compound & symmetry & case & theory & result \\
\hline
CdCoPu$_{2}$O$_{8}$ & Cmmm, no. 65 & - & r²SCAN+U & hole effective mass along c 2.3 m_0; b-axis hole mass m$_{h}$,b 12 m_0 \\
CaPb$_{2}$I$_{6}$ & R$\bar{3}$m, no. 166 & - & r²SCAN+rVV10 shifted to the HSE06 gap & optical absorption edge at 1 μm⁻¹ (direct transitions only) 3.40 eV; calculated absorption onset relative to the band gap 0.30 eV; optical absorption edge at 10 μm⁻¹ (direct transitions only) 3.88 eV; direct optical absorption coefficient α at λ = 589 nm 0.00 per μm; ideal solar conversion efficiency of a 0.5 micron thick PV cell without phonon-assisted absorption 2.2 % \\
Zr$_{2}$V$_{3}$Ru & P6$_{3}$/mmc, no. 194 & - & r2SCAN meta-GGA & net magnetic moment μ 0.00 μ_B/atom \\
SrPdCuSi2 & I-4m2 & - & r2SCAN meta-GGA & Pd 4d electron count per atom (filled states) 9.3; occupied Pd 4d band centre relative to E$_{F}$ -3.72 eV; Cu 3d electron count per atom (filled states) 9.7; occupied Cu 3d band centre relative to E$_{F}$ -3.32 eV; Si 3p electron count per atom (filled states) 3.3; occupied Si 3p band centre relative to E$_{F}$ -2.96 eV \\
PtGeS4 & C2/m & - & r²SCAN+rVV10 & mean Bader atomic volume of platinum 15.3 Å³; mean Bader atomic volume of germanium 10.8 Å³; mean Bader atomic volume of sulfur 22.8 Å³ \\
Cs$_{2}$MnGaS$_{4}$ & Fddd, no. 70 & - & r²SCAN+rVV10 & conduction-band effective mass 1.40 m_0 \\
IrPtSi & F$\bar{4}$3m, no. 216 & - & r2SCAN meta-GGA & elastic tensor component C$_{11}$ 493 GPa; elastic tensor component C$_{12}$ 143 GPa; elastic tensor component C$_{44}$ 68.2 GPa \\
Ti$_{2}$GeN & R$\bar{3}$m, no. 166 & - & r2SCAN meta-GGA & ρλ along the worst axis 16.1 ×10⁻¹⁶ Ω m² \\
Sc$_{6}$Ge$_{2}$SiS$_{3}$ & C2/m, no. 12 & - & r2SCAN meta-GGA & mean Bader charge on scandium atoms 1.63 e; mean Bader charge on germanium atoms -1.77 e; mean Bader charge on silicon atoms -1.80 e; mean Bader charge on sulfur atoms -1.48 e \\
LiGd$_{3}$SiS$_{7}$ & P6$_{3}$, no. 173 & - & r²SCAN shifted to the HSE06 gap & static refractive index n(0) 2.53; optical permittivity ε$_{opt}$ 6.38; n(589 nm) 2.67; double refraction at long wavelengths 0.005; birefringence Δn at 589 nm 0.008; V$_{d}$ 13 \\
Ni6Sn2Si & P-62m & 119Sn Mössbauer spectrum & r2SCAN meta-GGA & isomer shift (IS) at the Sn site relative to CaSnO$_{3}$ or SnO$_{2}$ 1.54 mm/s; quadrupolar splitting for Sn -1.06 mm/s; Sn-site V$_{zz}$ 12.8 ×10²¹ V/m²; quadrupole asymmetry parameter for tin 0.00 \\
SrLaIn2 & Pmmm & - & r2SCAN meta-GGA & Sr-site V$_{zz}$ 1.83 ×10²¹ V/m²; quadrupole asymmetry parameter for strontium 0.90; magnitude of the Sr quadrupole coupling constant 13.5 MHz; position of the highest-frequency peak in the strontium NQR spectrum 2.09 MHz; La-site V$_{zz}$ 6.91 ×10²¹ V/m²; quadrupole asymmetry parameter for lanthanum 0.96 \\